DFT results

Formula, Symmetry, Theory, Ni-site Vzz [×10²¹ V/m²], Quadrupole asymmetry parameter for nickel, Modulus of the nickel nuclear quadrupole coupling e²Qq/h [MHz], Highest Ni NQR frequency [MHz], O-site Vzz [×10²¹ V/m²], Quadrupole asymmetry parameter for oxygen
NiOBr, #129, r2SCAN+U+rVV10, 1.82, 0.00, 7.13, 3.56, -5.38, 0.01